DFT results

* ordered Ga0.875Al0.125As [F-43m], W on the Ga site (W_Ga), alloy with ordered site occupancy, 4a crystallographic site with 4 adjacent arsenic atoms, 2.46 Å away on average: r²SCAN (remark: this charge state isn't settled) Bader charge of the W atom in charge state 0 0.87 e
* cubic SrTiO3 [Pm-3m], interstitial W: r²SCAN Bader charge of the W atom in charge state +3 2.11 e
* ordered Mg0.5Zn0.5Se [P-4m2], W on the Zn site (W_Zn), chemically ordered alloy: r2SCAN+rVV10 (remark: this charge state isn't settled) Bader charge of the W atom in charge state +1 1.19 e
* Al4Sb3As [P-43m], W on Al's site, an ordered alloy: r2SCAN+rVV10 Bader charge of the W atom in charge state +1 0.70 e, Bader charge of the W atom in charge state 0 0.62 e